Computed values

When Cs₂Br₅Cl₁₂ in C2/m is calculated with HSE06 hybrid DFT, the calculated smallest direct band-gap energy E_g,dir is 0.68 eV.
We ran HSE06 hybrid DFT on SrMgCr₂O₈ in P-3m1 and found that its calculated smallest direct band-gap energy E_g,dir is 4.02 eV and its calculated E_g^SOC is 3.93 eV.
When PdAu3 in Pmmn is calculated with r2SCAN meta-GGA, the density of states at the Fermi energy including spin-orbit interaction is 0.30 per eV per atom.
When osmium oxide pentafluoride (OsOF₅) in Pnma is calculated with r2SCAN+rVV10, the volume magnetization μ_0M is 0.13 T.
When Eu₃MgTa₂O₉ in P-3m1 is calculated with r2SCAN meta-GGA, the ab-plane effective electron mass is 0.57 m0 and the electron effective mass along the c axis is 0.64 m0.
When La5Ni2Pd5 in C2/m is calculated with r2SCAN meta-GGA, the interband contribution to ε_2 at 0.5 eV is 70, the interband contribution to ε_2 at 0.75 eV is 37, the interband contribution to ε_2 at 1 eV is 28, the interband contribution to ε_2 at 1.25 eV is 24, the interband contribution to ε_2 at 1.5 eV is 24 and the interband contribution to ε_2 at 2 eV is 17.
We ran r2SCAN+U on 12R-Rb₂LiFeF₆ in R-3m and found that its density of states effective mass for electrons is 18 m0, its effective density of states for electrons at T = 300 K is 1.9e+21 cm^-3, its gap to the next-higher conduction band in the same spin channel is 0.02 eV, its ΔE from CBM to opposite-spin CBM is 0.40 eV, its hole eff. mass is 29 m0 and its m*_DOS,h is 21 m0.
We ran r2SCAN+rVV10 on Sr₂ZnP in Amm2 and found that its rigidity modulus is 29.4 GPa, its modulus of elasticity is 71.7 GPa, its lateral contraction ratio ν is 0.22, its theoretical density is 4.12 g/cc, its bulk modulus (K) is 42.9 GPa and its elastic anisotropy index Aᵁ is 0.23.